{"compound": "CH3CHOH on the methylcyclopentadienyl-modified Ir(111) slab (initial MeCp surface density 1.9 per nm²)", "system": "1.61 nm² surface supercell", "method": "rev-vdW-DF2", "minimum bond length from adsorbed-species carbon to surface iridium [angstrom]": 2.10, "adsorbate C–H bond length [angstrom]": 1.10, "adsorbate C–C bond length [angstrom]": 1.51, "adsorbate C–O bond length [angstrom]": 1.48, "adsorbate O–H bond length [angstrom]": 0.99}